Within DFT-HSE06, monoclinic S6Sb3Y (P21/m) is found to have a calculated bandgap of 1.62 eV. tetragonal PdSe (palladium(II) selenide) (P42/mbc) was studied in DFT-r2SCAN, where its formation energy from the elements equals -0.39 eV/atom.